DFT results

Hf4SnC2Bi (space group P-6m2), Al substituting for Sn, 1 in 4
functional: HSE06
DOS near EF (about ±0.4 eV): 0.323 states/eV per atom

AlB2-type zirconium boride (space group P6/mmm), substitutional Ru impurity at the Zr site, 1 in 8
functional: PBEsol
DOS near EF (about ±0.4 eV): 0.232 states/eV per atom